Li2NiIn (F-43m), (110) surface, 10.8 Å film by DFT (PBEsol) -> vacuum work function 3.86 eV
MoCuAl2 (P4/mmm), neutral Mo-on-Cu antisite, 32-atom cell, from the pure elements by DFT (PBEsol) -> formation enthalpy 1.37 eV